Calculated properties

ordered Ga0.25Al0.75P0.5Sb0.5 (Cm, monoclinic), (001) biaxial strain, ε∥ = +3%, ε⊥ = 0
functional: PET-OMat-S (machine-learned potential)
elastic strain energy: 18.65 meV atom⁻¹
mean biaxial stress (tension positive): 3.721 GPa

Ag2In2GaSn3 (C222, orthorhombic), (100)-plane biaxial strain: +2%
functional: PET-OMat-S (machine-learned potential)
elastic strain energy: 2.270 meV atom⁻¹
mean biaxial stress (tension positive): 0.669 GPa

IrSn4 (Ccce), -3.6% biaxial strain in the (010) plane, other dimensions held
functional: PBEsol
elastic strain energy: 43.03 meV atom⁻¹
mean biaxial stress (tension positive): -9.199 GPa

Cu2GeSe3 (Cc), +3.6% shear strain between [100] and [010]
functional: vdW-DF2
elastic strain energy: 2.349 meV atom⁻¹
τ_shear: 0.838 GPa

CdSnAsSb (Cc), -2% uniaxial strain along [001]
functional: r2SCAN
elastic strain energy: 2.532 meV atom⁻¹
σ (uniaxial, tension positive): -1.233 GPa

Hf4ZrTiS2Se10 (P1, triclinic), (001)-plane biaxial strain: +1%
functional: MACE-MPA-0+D3(BJ) (machine-learned potential)
elastic strain energy: 1.311 meV atom⁻¹
mean biaxial stress (tension positive): 0.872 GPa

Nb3MoCu2Al6 (P3m1), +3% shear strain between [11-20] and [0001]
functional: SevenNet-0 (machine-learned potential)
elastic strain energy: 1.694 meV atom⁻¹
τ_shear: 1.211 GPa

Sr3Sc2O6 (I4/mmm, tetragonal), +4.5% shear deformation between [100] and [001]
functional: rigid-ion Morse (force field)
elastic strain energy: 3.233 meV atom⁻¹
τ_shear: 1.488 GPa

KNa2YCl6 (R3), -3% biaxial strain in the (0001) plane
functional: PBEsol
elastic strain energy: 6.083 meV atom⁻¹
mean biaxial stress (tension positive): -0.978 GPa

ordered Cd0.75Mg0.25S0.5Se0.5 (Cmmm, orthorhombic), +0.5% [010] uniaxial strain
functional: r2SCAN
elastic strain energy: 0.128 meV atom⁻¹
σ (uniaxial, tension positive): 0.498 GPa

PoSe3 (Im-3m, cubic), (001)-plane biaxial strain: +1.5%
functional: r2SCAN
remark: doubtful
elastic strain energy: 3.929 meV atom⁻¹

ordered SnS0.25Se0.75 (C2/m, monoclinic), -0.8% [001] uniaxial strain
functional: LDA
elastic strain energy: 0.310 meV atom⁻¹
σ (uniaxial, tension positive): -0.491 GPa